First-principles data

OH-terminated amorphous HfO₂ (6.7 OH nm⁻²), reaction O-H* + HfCl4 → O-HfCl3* + HCl at a full inhibitor layer of benzoic acid (bound by PhCOOH + OH* → C7H5O2* + H2O; 5.0 per nm²), less one molecule per cell,, 1.19 nm² surface unit cell
functional: ωB97M-V//r2SCAN+rVV10
remark: not checked against measurements; a higher saddle may lie on the way; a surface atom is drawn up, over an unknown barrier; an unconfirmed saddle; one patch of a glass that a learned potential made; the inhibitors move aside, over an unknown barrier
apparent activation energy relative to the separated reactants: -0.02 eV
activation barrier relative to the adsorbed state: 0.64 eV
shift of the transition-state energy by the inhibitor, inhibited less uninhibited surface, each at its best site: 1.59 eV